{"compound": "InVO₄-I", "method": "DD-r2SCANH", "calculated largest energy gap near the Fermi level [eV]": 5.859, "calculated E_LUMO − E_HOMO [eV]": 5.859}